First-principles data

According to DFT-PBEsol, Ti₂NbRu₃ (space group P4/mmm) (remark: without LO-TO splitting) has an ω_max(Γ) of 325 cm-1.
At the HSEsol level, the (101) surface of tetragonal rutile vanadium(IV) oxide (film thickness 4.8 Å) shows a largest atomic spin magnetic moment of 0.875 μB.
According to MVS, the (010) surface of TiTaNi₂Si₂ (space group Amm2) (film thickness 7.9 Å) has an electronic density of states near the Fermi level (within about 0.2 eV) of 0.638 states/eV per atom.
According to DFT-r2SCAN, the (311) surface of γ′-TiCo₃ (film thickness 6.4 Å) (remark: doubtful) has a work function Φ of 4.12 eV.
According to vdW-DF-cx, a neutral Cd vacancy in CdInGaO4 (space group Cm) (28-atom cell) has a total spin moment per cell of 2 μB and a largest atomic spin magnetic moment of 0.338 μB.
According to DFT-r2SCAN, a Cd-on-Zn substitution in TiZnGa (space group P6₃/mmc) (doped with 8.33% cadmium) has an a-axis length of 4.222 Å, a unit cell dimension c of 5.939 Å, a ⟨dNN⟩ (dopant site, 3-fold coordination) of 2.514 Å and a change in cell volume per atom of 1.410 %.
According to DFT-PBEsol, the (100) surface of Au2Pd3Sn2 (space group C2/m) (9.0 Å film) has a theoretical band gap of 0.00 eV.
At the DFT-r2SCAN level, a neutral Ca antisite on the Al site in CaCu₂Al (space group P6₃/mmc) (supercell of 32 atoms) shows an average displacement of first-nearest-neighbor atoms away from the defect site of 0.183 Å and a largest host-atom relaxation distance of 0.198 Å.
According to DFT-r2SCAN, MgPtTe (space group F4̄3m) has an a-axis length of 6.350 Å.
At the r²SCAN+D3(BJ)-ATM level, tantalum monoarsenide (TaAs) (space group P6₃/mmc) shows an electronic density of states near the Fermi level (within about 0.2 eV) of 0.307 states/eV per atom and a mean magnitude of the group velocity on the Fermi surface of 4.082 10⁵ m/s.
At the BEEF-vdW level, ordered Cd₀.₅Zn₀.₅GeO₃ (space group C2/c) (remark: doubtful) shows a harmonic mean of the directional hole effective masses of 2.970 m0.
According to DFT-PBEsol, a neutral vanadium antisite on the Mn site in ZrVMn₄ (space group F4̄3m) (relative to the pure elements, supercell of 24 atoms) has a ΔEf of 0.06 eV.